Computed values

| compound | case | theory | remark | result |
|---|---|---|---|---|
| model Ru native oxide: disordered RuO2 overlayer on Ru(0001), 3.8 OH per nm² | MoCl5 adsorbed on a full inhibitor layer of butanethiol (bound by BuSH + OH* → C4H9S* + H2O; 3.8 per nm²), less one molecule per cell,, at a gas pressure of 10 Pa, in a 1.57 nm² simulation cell | transition-state theory on rev-vdW-DF2//r²SCAN+rVV10 | not checked against measurements; it binds more strongly between the inhibitors; its electronic state is in doubt; one patch of a glass that a learned potential made; rates may be too high at low temperature; the adsorbed precursor is ionized, so this holds only at about one per cell; the reference layer relaxed to a lower form; with estimated vibrations | common logarithm of the fraction of sites occupied by the intact molecule at equilibrium at 400 °C, disregarding reactions -6.4 |
| clean W(110) surface | triisobutylaluminium adsorbed on a full inhibitor layer of butanethiol (bound by BuSH → C4H9S* + ½ H2; 6.1 per nm²), less one molecule per cell,, at a gas pressure of 10 Pa, in a 1.48 nm² simulation cell | transition-state theory on r²SCAN+rVV10 | not checked against measurements; the reference layer relaxed to a lower form; with estimated vibrations | common logarithm of the fraction of sites occupied by the intact molecule at equilibrium at 250 °C, disregarding reactions -9.4 |
| amorphous HfO2 surface bearing 6.7 OH groups per nm² | tris(cyclopentadienyl)lanthanum adsorbed on a full inhibitor layer of butanethiol (bound by BuSH + OH* → C4H9S* + H2O; 3.3 per nm²), at a gas pressure of 10 Pa, in a 1.19 nm² simulation cell | transition-state theory on ωB97M-V//r²SCAN+rVV10 | not checked against measurements; one patch of a glass that a learned potential made; with estimated vibrations | common logarithm of the fraction of sites occupied by the intact molecule at equilibrium at 250 °C, disregarding reactions -0.8 |
| amorphous TiO2 surface bearing 4.1 OH groups per nm² | TiCl4 adsorbed on a full inhibitor layer of (dimethylamino)trimethylsilane (bound by SiMe3(NMe2) + H* → SiC3H9* + C2H7N; 3.4 per nm²), less one molecule per cell,, at a gas pressure of 10 Pa, in a 1.46 nm² simulation cell | transition-state theory on r²SCAN+rVV10 | not checked against measurements; it binds more strongly between the inhibitors; one patch of a glass that a learned potential made; rates may be too high at low temperature; with estimated vibrations | common logarithm of the fraction of sites occupied by the intact molecule at equilibrium at 250 °C, disregarding reactions -3.2 |
| α-cristobalite SiO2(101) with 4.9 Cl per nm² | methoxo(methyl)bis(methylcyclopentadienyl)hafnium adsorbed, 1.63 nm² cell, gas at 10 Pa | transition-state theory on optB88-vdW//r²SCAN+rVV10 | not checked against measurements | common logarithm of the fraction of sites occupied by the intact molecule at equilibrium at 250 °C, disregarding reactions -6.8 |
| clean Cu(111) surface | H2 adsorbed on a full inhibitor layer of thiophene (bound by thiophene → C4H3S* + ½ H2; 4.7 per nm²), at a gas pressure of 10 Pa, in a 1.48 nm² simulation cell | transition-state theory on optB88-vdW//r²SCAN+rVV10 | r2SCAN+rVV10 missed its lab check on layers' densities and losses | common logarithm of the fraction of sites occupied by the intact molecule at equilibrium at 250 °C, disregarding reactions -7.2 |
| bare TiN(100) surface | tricarbonyl(trimethylenemethane)ruthenium adsorbed on a full inhibitor layer of benzoic acid (bound by PhCOOH → C7H5O2* + ½ H2; 5.6 per nm²), at a gas pressure of 10 Pa, in a 1.78 nm² simulation cell | transition-state theory on r²SCAN+rVV10 | not checked against measurements; with estimated vibrations | common logarithm of the fraction of sites occupied by the intact molecule at equilibrium at 250 °C, disregarding reactions -10.3 |
| clean Ru(0001) surface | tricarbonyl(trimethylenemethane)ruthenium adsorbed on a full inhibitor layer of phenol (bound by phenol → C6H5O* + ½ H2; 2.5 per nm²), at a gas pressure of 10 Pa, in a 1.57 nm² simulation cell | transition-state theory on r²SCAN+rVV10 | not checked against measurements; with estimated vibrations | common logarithm of the fraction of sites occupied by the intact molecule at equilibrium at 250 °C, disregarding reactions -8.4 |
| bare Mo(110) | dimethylbis(methylcyclopentadienyl)hafnium adsorbed, 1.12 nm² cell, gas at 10 Pa | transition-state theory on r²SCAN+rVV10 | the adsorbed molecule has a nearly broken bond | common logarithm of the fraction of sites occupied by the intact molecule at equilibrium at 250 °C, disregarding reactions 0.0 |
| (2×1)-reconstructed Si(100) with each dimer capped by one NH2 and one H (NH2 groups all on the same side of the row) | Mo(CO)6 adsorbed, at a gas pressure of 10 Pa, in a 1.18 nm² simulation cell | transition-state theory on ωB97M-V//r²SCAN+rVV10 | not checked against measurements | common logarithm of the fraction of sites occupied by the intact molecule at equilibrium at 250 °C, disregarding reactions -8.2 |
| β-Si3N4(0001) with 6.0 Si-H and 6.0 NH per nm² | tetrakis(dimethylamido)hafnium adsorbed, 1.50 nm² cell, gas at 10 Pa | transition-state theory on r²SCAN+rVV10 | not checked against measurements | common logarithm of the fraction of sites occupied by the intact molecule at equilibrium at 250 °C, disregarding reactions -9.8 |
| uncovered cubic TaN(100) in a distorted form | MoO2Br2 adsorbed, at a gas pressure of 10 Pa, in a 1.54 nm² simulation cell | transition-state theory on optB88-vdW//r²SCAN+rVV10 | not checked against measurements; its electronic state is in doubt; the ideal slab's distortion is peculiar to this cell | common logarithm of the fraction of sites occupied by the intact molecule at equilibrium at 250 °C, disregarding reactions 0.0 |
| clean Ir(111) surface | tricarbonyl(trimethylenemethane)ruthenium adsorbed on a full inhibitor layer of aniline (bound by aniline → aniline*; 1.3 per nm²), less one molecule per cell,, at a gas pressure of 10 Pa, in a 1.59 nm² simulation cell | transition-state theory on optB88-vdW//r²SCAN+rVV10 | not checked against measurements; with estimated vibrations | common logarithm of the fraction of sites occupied by the intact molecule at equilibrium at 250 °C, disregarding reactions 0.0 |
| clean Rh(111) surface | MoCl5 adsorbed on a full inhibitor layer of butanethiol (bound by BuSH → C4H9S* + ½ H2; 7.0 per nm²), less one molecule per cell,, at a gas pressure of 10 Pa, in a 0.99 nm² simulation cell | transition-state theory on optB88-vdW//r²SCAN+rVV10 | not checked against measurements; each molecule is taken to wait as the bound ion; its electronic state is in doubt; r2SCAN+rVV10's magnetism here may be an artefact; the adsorbed precursor is ionized, so this holds only at about one per cell; the reference layer relaxed to a lower form; with estimated vibrations | common logarithm of the fraction of sites occupied by the intact molecule at equilibrium at 400 °C, disregarding reactions -3.2 |
| amorphous InGaZnO4 surface bearing 6.9 OH groups per nm² | tetrakis(ethylmethylamido)hafnium adsorbed, at a gas pressure of 10 Pa, in a 2.33 nm² simulation cell | transition-state theory on optB88-vdW//r²SCAN+rVV10 | not checked against measurements; includes a rearrangement of the surface; one patch of a glass that a learned potential made; the adsorbed molecule has a nearly broken bond; the slab has a lower form | common logarithm of the fraction of sites occupied by the intact molecule at equilibrium at 250 °C, disregarding reactions 0.0 |